Simulation summary

Q: What does MACE-MPA-0 (machine-learned potential) give for Na2O4Pd3 (No. 71) (uniaxially strained by -2% along [001]) (remark: without LO-TO splitting)?
A: The ω_max(Γ) is 520 cm⁻¹.

Q: What does r2SCAN meta-GGA give for AlMgNi2 (No. 123) (remark: without LO-TO splitting)?
A: The ω_max(Γ) is 332 cm⁻¹.

Task: estimate the DFT (PBEsol) result for BiBr6MgTl (No. 149) (remark: without LO-TO splitting).
Answer: ω_max(Γ) 233 cm⁻¹

Task: estimate the PET-OMAD-S (machine-learned potential) result for AuIn2Zn (No. 194) (remark: without LO-TO splitting).
Answer: ω_max(Γ) 183 cm⁻¹

Q: What does DFT (PBEsol) give for VW2 (No. 139) (+3% [001]/[110] shear strain) (remark: without LO-TO splitting)?
A: The ω_max(Γ) is 310 cm⁻¹.

Q: What does DFT (PBEsol) give for IrTi (No. 123) (remark: without LO-TO splitting)?
A: The ω_max(Γ) is 202 cm⁻¹.

Task: estimate the PET-OMAD-S (machine-learned potential) result for PdSbSr (No. 187) (uniaxially strained by +2% along [1-100]) (remark: without LO-TO splitting).
Answer: ω_max(Γ) 190 cm⁻¹

Q: What does HISS give for L12 ZrAl3 (Pm-3m) (at 3 GPa) (remark: without LO-TO splitting)?
A: The ω_max(Γ) is 353 cm⁻¹.

Task: estimate the r2SCAN meta-GGA result for Na3H2At (I4/mmm) (+2% biaxial strain in the (001) plane, other dimensions held) (remark: without LO-TO splitting).
Answer: ω_max(Γ) 771 cm⁻¹

Task: estimate the AM05 result for zinc-blende cobalt mononitride (remark: without LO-TO splitting).
Answer: ω_max(Γ) 644 cm⁻¹

Q: What does PET-OMat-S (machine-learned potential) give for AsAu2Na4P (No. 38) (remark: without LO-TO splitting)?
A: The ω_max(Γ) is 316 cm⁻¹.

Q: What does DFT (PBEsol) give for CuTlTe2 (I-42d) (-0.5% biaxial strain in the (001) plane) (remark: without LO-TO splitting)?
A: The ω_max(Γ) is 185 cm⁻¹.

Q: What does r2SCAN meta-GGA give for IrPtSi (No. 216) (remark: without LO-TO splitting)?
A: The ω_max(Γ) is 367 cm⁻¹.

Q: What does AM05 give for BaLi2Sb2Sr (No. 164) (remark: without LO-TO splitting)?
A: The ω_max(Γ) is 348 cm⁻¹.

Task: estimate the r2SCAN meta-GGA result for Zr2N2S (I4/mmm) (remark: without LO-TO splitting).
Answer: ω_max(Γ) 626 cm⁻¹

Task: estimate the rVV10 result for NaSbOCl4 (C2/m) (remark: without LO-TO splitting).
Answer: ω_max(Γ) 729 cm⁻¹